First-principles data

## Li₃Na [Fm3̄m, #225]
LDA results
C44: 10.98 GPa
Poisson's ratio (Hill): 0.354

## AsFLiN [R3m, #160]
r²SCAN+D3(BJ) results
computed lowest direct band-gap energy E_dir: 2.782 eV

## Al₂As₂In₃Sb₃ [Imm2, #44], -1% axial strain in the [001] direction
PET-OMat-S (machine-learned potential) results
mean atomic volume: 31.0 Å^3/atom

## O₅STi [Pnma, #62], (001) biaxial strain, ε = +0.8%
PET-OMAD-S (machine-learned potential) results
energy difference ΔE with respect to the unstrained lattice: 0.917 meV per atom
mean biaxial stress (tension positive): 1.329 GPa

## CoF₆NaV [P321, #150]
PBE+U results
E_f: -2.87 eV per atom

## GeO [Cmc2₁, #36], at a pressure of 4 GPa
GW (G₀W₀@PBE) results
computed lowest direct band-gap energy E_dir: 2.487 eV

## Ge₃Si₄Sn₃ [Imm2, #44]
LDA results
lowest zone-centre optic mode frequency (negative when imaginary): 44.71 cm⁻¹

## NaAg2NbS4 [I-42m]
LDA results
mean atomic volume: 22.8 Å^3/atom